Zr monomer on Al(111) by r2SCAN+rVV10 (remark: this method missed its lab check on barriers) -> hopping diffusion barrier in the easiest direction 0.112 eV
one adsorbed Cr atom on the bare (100) surface of TiC by rev-vdW-DF2 (remark: the same calculation in r2SCAN+rVV10 missed its lab check on barriers) -> hopping diffusion barrier in the easiest direction 0.144 eV
single H adatom on a bare wurtzite ZnO (10-10) slab by HSE06//r2SCAN+rVV10 (remark: the same calculation in r2SCAN+rVV10 missed its lab check on barriers; the program warned about an electronic state) -> hopping diffusion barrier in the easiest direction 1.136 eV, hopping diffusion barrier in the second easiest direction 1.732 eV
H_1 on bare monoclinic ZrO2(-111) by HSE06//r2SCAN+rVV10 (remark: the same calculation in r2SCAN+rVV10 missed its lab check on barriers; it may desorb before it hops) -> hopping diffusion barrier in the easiest direction 1.786 eV